Computed values

Compound & Symmetry & Theory & Remark & Theoretical band gap E$_g$ [eV] \\
\hline
Mg$_2$Be$_{17}$ & R$\bar{3}$m, #166 & DFT-HSE06 & - & 0.00 \\
Ti2CuAu3In2 & P-4m2 & DFT-HSE06 & - & 0.00 \\
ordered KIn$_{0.5}$Ga$_{0.5}$Te$_2$ & I$\bar{4}$2m, #121 & r2SCAN+rVV10 & - & 1.11 \\
Na$_2$DyReO$_6$ & P2$_1$/c, #14 & DFT-HSE06 & 4f levels left out & 3.14 \\
In$_3$Se$_4$S & P3m1, #156 & r2SCAN+rVV10 & - & 0.00 \\
Nb$_4$SiS$_4$ & I4/mcm, #140 & DFT-r2SCAN & - & 0.00 \\
Ga$_2$Al$_4$O$_9$ & P$\bar{3}$c1, #165 & DD-RSH-CAM with spin-orbit coupling & - & 8.40 \\
CoInGaO$_4$ & P2/m, #10 & DFT-HSE06 & - & 2.12 \\
PbPtCl$_4$ & Cmc2$_1$, #36 & DFT-HSE06 & - & 3.03 \\
Rb$_2$MgO$_2$ & Ibam, #72 & DFT-HSE06 & - & 4.11 \\
Ba$_6$CaNi$_2$W$_3$O$_{18}$ & P$\bar{3}$m1, #164 & DFT-r2SCAN & - & 2.71 \\
Sr$_3$LaAlNb$_4$SiO$_{14}$ & P2$_1$, #4 & DD-RSH-CAM with spin-orbit coupling & - & 2.75 \\
ordered Na$_{0.5}$Li$_{0.5}$La$_2$CoO$_6$ & P2$_1$/c, #14 & DFT-HSE06 & - & 1.89 \\
CdBe$_3$Se$_4$ & P2$_1$, #4 & r2SCAN+rVV10 & - & 3.25 \\
Ba$_6$PdGe$_{14}$Si$_9$O$_{54}$ & P3, #143 & DFT-HSE06 & - & 4.23 \\
Ag$_3$InF$_6$ & R$\bar{3}$, #148 & DD-RSH-CAM with spin-orbit coupling & - & 5.19 \\
Rb$_2$ZnI$_4$ & P2$_1$/m, #11 & DFT-HSE06 & - & 4.21 \\
Ag$_7$PSe$_6$ & P2$_1$3, #198 & DFT-HSE06 & - & 1.36 \\
HfPo$_4$Te & Cmcm, #63 & r2SCAN+D4 & - & 0.00 \\
Zn$_{17}$Zr$_{18}$N$_{36}$ & P3m1, #156 & DFT-r2SCAN & - & 0.00 \\
SnSO4 & Pnma & DFT-HSE06 & - & 5.27 \\
Na$_3$La(O$_2$)$_3$ & P1, #1 & DFT-HSE06 & - & 5.10 \\
ScMg2BTe & P4/mmm & HSE06 with spin-orbit coupling & - & 0.00 \\
AsTe$_3$ & R$\bar{3}$m, #166 & DFT-HSE06 & - & 0.32 \\